formula; symmetry; case; theory; remark; result
Ta; Im-3m, No. 229; exchange of a solute Ag atom with a neighboring Ta vacancy, d = 2.86 Å, Δ(x, y, z) = (0.5, 0.5, 0.5) in fractional coordinates; PBEsol; not checked against measurements; energy barrier 0.94 eV
La-doped wurtzite Al0.75Sc0.25N with La on 16.7% of cation sites; -; fully relaxed Al28Sc12La8N48 supercell, one special quasi-random structure; r2SCAN+rVV10; -; "effective coordination number of Al 3.9; mean bond length of Al 1.923 Å; effective coordination number of La 4.1; mean bond length of La 2.344 Å; effective coordination number of Sc 4.0; mean bond length of Sc 2.107 Å"
GaN(10-10), with one F on each top Ga and one H on each top N; -; "band of the antisymmetric Ga-N stretch of NH bonded to three Ga (mixed with the skeletal bend at NH bonded to three Ga; skeletal bend at Ga bonded to F and three N; 11 modes per cell), computational cell 1.0 nm² in area"; r2SCAN+rVV10; less sure, as it couples to atoms that were held; "harmonic wavenumber of the band's lowest mode 564 cm-1; harmonic wavenumber of the band's highest mode 620 cm-1"
diamond cubic Si; Fd-3m; Nb on Si's site, net spin 1 μB at charge 0 and 2 μB at charge -1; HISS; such values missed their lab check; "emission width at 0 K (electron capture at charge 0) 0.07 eV; emission width at 0 K (hole capture at charge -1) 0.07 eV"
low-density a-InGaZnO4 (ρ = 4.75 g/cm³); -; "O atom (neighbours Zn at 1.87 Å (which has 3 O), Zn at 1.95 Å (4 O), Ga at 2.04 Å (3 O); 2.96 Å from the defect) at an O vacancy (charge 0; the missing O was bonded to 1 In and 2 Ga; nearest metals Ga at 1.5 Å, In at 1.9 Å, Ga at 2.7 Å, Zn at 3.2 Å and Zn at 3.3 Å)"; r²SCAN; "such values missed their lab check; a learned potential made the glass"; "quadrupole coupling C_Q of ¹⁷O 3.22 MHz; field-gradient asymmetry η 0.60"
amorphous phase of In-Ga-Zn-O with 3:1:1 cation stoichiometry; -; "O atom (of a hydroxyl; neighbours In at 2.13 Å (which has 6 O), In at 2.35 Å (6 O), In at 2.63 Å (6 O); H at 0.991 Å; 0.99 Å from the defect) at an O vacancy holding two H (charge +2; as one H on metal and a hydroxyl; the missing O was bonded to 3 In; nearest metals In at 1.8 Å, In at 2.5 Å, In at 2.7 Å, Zn at 3.3 Å and In at 3.5 Å)"; LAK on r2SCAN geometries; "such values missed their lab check; a learned potential made the glass; the sign means little, as η is near 1"; "quadrupole coupling C_Q of ¹⁷O -4.93 MHz; field-gradient asymmetry η 0.85"
hydroxylated α-Al2O3(0001) with a bridging OH density of 15.3 nm⁻²; -; "band of the bend of OH bonded to two Al (the highest in wavenumber of 4 such; one mode per cell) at the reacting site after the step O-H* + O-MoF5* → (O)2MoF4* + HF (earlier: MoF6 binds at O-H and loses F as HF), computational cell 1.4 nm² in area"; PBEsol; "such values missed their lab check in r2SCAN+rVV10; the product may have lower forms"; harmonic wavenumber 1063 cm-1
the gas-phase ion-pair formation e⁻ + SnCl3(OH) → SnCl3⁺ + OH⁻ + e⁻; -; -; CCSD(T)//ωB97X-D3(BJ); not checked against measurements; thermochemical threshold energy at 0 K 10.59 eV
RuO4 adsorbed on α-cristobalite SiO2(101) with 4.9 single silanols per nm²; -; coverage 0.61 per nm², intact; RPA+rSE@PBEsol//r2SCAN+rVV10; not checked against measurements; adsorption energy (negative if bound) -0.43 eV
the gas-phase oxidative addition Pt(CH3)2 + N2H4 → Pt(CH3)2(NH2)2; -; -; CCSD(T)//ωB97X-D3(BJ); "the same calculation in ωB97M-V missed its lab check on activation energies; spin-contaminated; its basis overbinds saddles with such heavy atoms, so the barrier is probably too low"; transition-state enthalpy at 298 K (relative to the separated reactants, singlet path, step 2 of 2) 29.9 kJ/mol
w-AlN with mutually compensating cation and nitrogen vacancies (2.08% and 2.08% of the respective sublattices); -; fully relaxed Al47N47 supercell, single-domain; r2SCAN+rVV10; -; "clamped-ion piezoelectric constant e33 -0.38 C/m²; internal-strain part of the piezoelectric constant e33 1.95 C/m²; clamped-ion elastic constant C33 446 GPa"
reaction PO(g) → P(g) + O(g); -; -; ωB97M-V//ωB97X-D3(BJ); not checked against measurements; bond dissociation energy at 0 K 6.23 eV